KNa4Ba (space group P-6m2, hexagonal), hafnium on the sodium site (site 1 of 3), x_Hf = 4.17% by DFT (PBE) -> DOS near E_F (about ±0.4 eV) 0.763 states/eV per atom